First-principles data

Sr2Pt5Cd5 (Amm2), Ba-for-Sr substitution (Ba_Sr), with 25% barium by r2SCAN -> density of states within about 0.4 eV of the Fermi level 0.385 states/eV per atom
CoNiSi4 (R-3m), neutral Ni monovacancy (V_Ni), 24 atoms per supercell by r2SCAN -> density of states within about 0.4 eV of the Fermi level 0.220 states/eV per atom
LiAlNi4Se8 (I-4m2), neutral Se monovacancy (V_Se) (next to 1 Al and 3 Ni), 28 atoms per supercell by PBE -> density of states within about 0.4 eV of the Fermi level 0.623 states/eV per atom
Mg2Y Laves phase, neutral Y antisite on the Mg site (Y_Mg) (site 1 of 2), 36 atoms per supercell by PBEsol -> density of states within about 0.4 eV of the Fermi level 1.119 states/eV per atom
Sn2CGe (R3m), In substituting for Sn (3-fold site), 1 in 14 by rev-vdW-DF2 -> density of states within about 0.4 eV of the Fermi level 0.179 states/eV per atom
LaY (P3m1), K-for-La substitution (K_La) (site 1 of 2), with 12.5% potassium by PBEsol -> density of states within about 0.4 eV of the Fermi level 1.601 states/eV per atom
TaNbC2 (P3m1), Mo substituting for Ta, 1 in 9 by r2SCAN -> density of states within about 0.4 eV of the Fermi level 0.677 states/eV per atom
Co3Ir (Pmm2) by PBE -> density of states within about 0.4 eV of the Fermi level 1.170 states/eV per atom, spin polarisation near the Fermi level -20.05 %, largest spin moment on one atom 1.779 μB
HfTiGeSi3 (C2), neutral Hf antisite on the Ge site (Hf_Ge), 36 atoms per supercell by r²SCAN+SOC -> density of states within about 0.4 eV of the Fermi level 0.361 states/eV per atom
RuCo2NiSi8 (P4/mmm), Cu substituting for Co, 1 in 4 by LDA -> density of states within about 0.4 eV of the Fermi level 0.311 states/eV per atom
CuRh2S4 (I41/amd) by PBEsol (remark: doubtful) -> density of states within about 0.4 eV of the Fermi level 0.476 states/eV per atom
TaW (P2/m), vanadium-for-Ta substitution (next to 2 Ta and 6 W), sublattice concentration 1/16 by PBEsol -> density of states within about 0.4 eV of the Fermi level 0.742 states/eV per atom